Ag2Zn5Ga4 (C2/m) by DFT-r2SCAN => bare conduction-electron plasma energy Ep 6.25 eV, smallest principal Drude plasma energy ħω_p 5.08 eV, lowest plasmon energy 11.77 eV, localized surface plasmon resonance quality factor −ε1/ε2 at 633 nm 1.1, percentage of solar radiation absorbed by an opaque slab 19 %, visible transmittance T_vis at a film thickness of 10 nm 12 %
C16H28N2NiO10S4 (P-1) by r²SCAN+rVV10 => m* of holes at 5° from the a-axis 8.9 m_e